A neutral Si interstitial in tetragonal Ca2Pd4Ge3Si [P-4m2] (supercell of 30 atoms) was studied in HISS, where its near-Fermi-level density of states (DOS, window half-width ≈ 0.4 eV) equals 0.338 states/eV per atom.
Within hybrid DFT (HSE06), a neutral vacant Mo site (site 3 of 8) in monoclinic Mo8P5 [Pm] (supercell of 26 atoms) is found to have a near-Fermi-level density of states (DOS, window half-width ≈ 0.4 eV) of 0.465 states/eV per atom.
An Au-for-Ni substitution (13-fold site) in monoclinic Fe3Co4Pt3Ni2 [Pm] (site fraction 1/6) was studied in DFT-PBEsol, where its near-Fermi-level density of states (DOS, window half-width ≈ 0.4 eV) equals 1.023 states/eV per atom, its spin polarisation near the Fermi level equals -41.14 %, its total magnetic moment per cell equals 51.23 μB and its max. atomic spin moment ms equals 2.809 μB.
Within vdW-DF-cx, an I-for-Te substitution (site 1 of 3) in trigonal TiPt2Se3Te3 [P3m1] (site fraction 1/12) is found to have a near-Fermi-level density of states (DOS, window half-width ≈ 0.4 eV) of 0.513 states/eV per atom, a spin polarisation near the Fermi level of 22.33 % and a total magnetic moment per cell of 1.354 μB.